First-principles data

a free-standing (100) film of 6 cation layers cut from polar orthorhombic (Pca21) Hf0.5Zr0.5O2, polar axis c, Hf and Zr in alternate planes, 1×2 cell, bare, doped with 2 Nd for Hf and 1 O vacancy per 51 Å² cell, dopants in the middle layers; LDA on r2SCAN+rVV10 geometries (remark: not checked against measurements; the doped film is only metastable); E_sol, Nd from hexagonal Nd2O3, monoclinic HfO2 given off 0.555 eV per Nd